rev-vdW-DF2//r2SCAN+rVV10 predicts that the reaction RuO4 → RuO3* + O* at a full inhibitor layer of hexafluoroacetylacetone (enol) (bound by Hhfac → C5HO2F6* + ½ H2; 2.7 per nm²) on bare Cu(111) (1.48 nm² cell) (remark: not checked against measurements; an unconfirmed saddle; the inhibitors move aside, over an unknown barrier) has an apparent activation energy relative to the separated reactants of -1.43 eV, an activation energy Ea referenced to the adsorbed state of 1.03 eV and a shift of the transition-state energy by the inhibitor, inhibited less uninhibited surface, each at its best site of 0.37 eV. r²SCAN gives N at an interstitial site (N_i) in TiAl (P4/mmm) (most favorable position, N surrounded by 2 Al and 4 Ti atoms, with respect to N in gaseous N2) (remark: not checked against measurements; run without spin, though r2SCAN would give the crystal moments) a heat of solution without zero-point correction of -2.30 eV and a solution energy E_sol including zero-point energy of -2.28 eV.